First-principles data

- amorphous SiO2 with 4.1 OH per nm², reaction [C2H3O2]* + HfCp2Cl2 → Cl* + [C2H3O2]Hf(C5H5)2Cl (HfCp2Cl2 = dichlorobis(cyclopentadienyl)hafnium) at a full inhibitor layer of acetic acid (bound by AcOH + OH* → C2H3O2* + H2O; 3.4 per nm²), less one molecule per cell,, 1.45 nm² cell: r2SCAN+rVV10 (remark: one patch of a glass that a learned potential made; the slab has a lower form) Bader charge of the reacting Si atom at the transition state 3.25 e, Bader charge of the reacting O atom at the transition state -1.31 e, Bader charge of the reacting Hf atom at the transition state 2.30 e, Bader charge of the reacting Cl atom at the transition state -0.74 e